DFT results

## bond scission of adsorbed CH$_3$C(CH$_3$)OH that gives CH$_3$C(CH$_3$)O* and H* on iridium (111)
optB88-vdW//rev-vdW-DF2 results
remark: the same calculation in rev-vdW-DF2 missed its lab check
activation barrier from the adsorbed reactant: 0.72 eV

## the reaction SiBr2CH3* → SiBrCH3* + Br* on W(110)
r2SCAN+rVV10//rev-vdW-DF2 results
remark: the same calculation in rev-vdW-DF2 missed its lab check; further bonds break past the saddle; the top lies below the separated reactants or products
activation barrier from the adsorbed reactant: 1.98 eV

## dissociation of adsorbed CCHCHCHCC into adsorbed CHCHCHC and C2 on the Al-terminated RuAl(100) surface
RPBE//rev-vdW-DF2 results
activation barrier from the adsorbed reactant: 0.77 eV

## reaction Ru(dmbd)(CO)2* → Ru(dmbd)(CO)* + CO* on Ru(10-11), dmbd: 2,3-dimethylbutadiene
optB88-vdW//rev-vdW-DF2 results
remark: the same calculation in rev-vdW-DF2 missed its lab check
activation barrier from the adsorbed reactant: 0.20 eV

## the reaction CH2NH2* → CHNH2* + H* on Si-terminated tetragonal WSi2(112)
optB88-vdW//rev-vdW-DF2 results
remark: the same calculation in rev-vdW-DF2 missed its lab check; the barrier may be too low, as DFT didn't follow the whole path
activation barrier from the adsorbed reactant: 1.22 eV

## Ta(HCl)NCl* → TaNCl* + HCl* on the N-terminated ε-TaN(10$\bar{1}$1) surface
RPBE//rev-vdW-DF2 results
remark: a reactant or product has no intact minimum
activation barrier from the adsorbed reactant: 0.15 eV

## the reaction MoCp(CO)3* → Mo(CO)3* + (Cp)* on Mo(110)
r2SCAN+rVV10//rev-vdW-DF2 results
remark: the same calculation in rev-vdW-DF2 missed its lab check; DFT didn't follow the whole path
activation barrier from the adsorbed reactant: 2.72 eV

## Al(C$_2$H$_5$)$_2$F* fragmentation step giving Al(C$_2$H$_5$)F* + C$_2$H$_5$* on a NiAl(110) slab with an Al/Ni mixed termination
r2SCAN+rVV10//rev-vdW-DF2 results
remark: the same calculation in rev-vdW-DF2 missed its lab check
activation barrier from the adsorbed reactant: 0.21 eV
energy of the transition state relative to the gas-phase reactant: -1.46 eV

## Ir(C$_2$H$_4$)* → Ir* + C$_2$H$_4$* on the Si-terminated IrSi(011) surface (b < a < c)
optB88-vdW//rev-vdW-DF2 results
remark: the same calculation in rev-vdW-DF2 missed its lab check
activation barrier from the adsorbed reactant: 1.27 eV

## reaction RhO(EtCp)* → RhO* + (EtCp)* on Rh(111)
rev-vdW-DF2 results
remark: this method missed its lab check; DFT didn't follow the whole path
activation barrier from the adsorbed reactant: 0.85 eV

## CH$_3$NCH$_2$* → CH$_2$NCH$_2$* + H* on Al/Co-terminated CoAl(110)
rev-vdW-DF2 results
remark: this method missed its lab check
activation barrier from the adsorbed reactant: 0.74 eV
energy of the transition state relative to the gas-phase reactant: -1.26 eV

## OH* dissociation to H* + O* over the Si-terminated C54-TiSi$_2$(111) slab
optB88-vdW//rev-vdW-DF2 results
remark: the same calculation in rev-vdW-DF2 missed its lab check
activation barrier from the adsorbed reactant: 0.69 eV

## dissociation of SiHBr$_2$* into SiHBr* and Br* on Si-terminated hexagonal MoSi$_2$(10$\bar{1}$1)
RPBE//rev-vdW-DF2 results
remark: the surface itself rearranges; an earlier saddle may be higher
activation barrier from the adsorbed reactant: 0.19 eV

## decomposition CH$_3$CH$_2$CHCH* → CH$_3$CHCHCH* + H* over Si-terminated PtSi(011), indexed with b < a < c
optB88-vdW//rev-vdW-DF2 results
remark: the same calculation in rev-vdW-DF2 missed its lab check
activation barrier from the adsorbed reactant: 0.78 eV

## N atom transfer from adsorbed HCN to the Si-terminated CoSi$_2$(111) surface, leaving CH*
optB88-vdW//rev-vdW-DF2 results
remark: the same calculation in rev-vdW-DF2 missed its lab check
activation barrier from the adsorbed reactant: 1.97 eV
energy of the transition state relative to the gas-phase reactant: 0.69 eV

## Mo(NH$_2$)I$_4$* → Mo(HI)(NH)I$_3$* on the Mo/N-terminated β-Mo$_2$N(001) surface
RPBE//rev-vdW-DF2 results
remark: only an estimate, as no saddle converged
activation barrier from the adsorbed reactant: 1.54 eV